formula & theory & shortest Hf–Si bond length between adsorbate and surface [Å] & nearest-neighbour distance from adsorbate Hf to surface Hf [Å] & shortest I–Hf bond length between adsorbate and surface [Å] & internal Hf-I bond length of the adsorbate [Å] \\
\hline
adsorbed HfI on the silicon-terminated (210) surface of HfSi (indexed with b < c < a) & rev-vdW-DF2 & 2.50 & 3.07 & 3.11 & 2.80 \\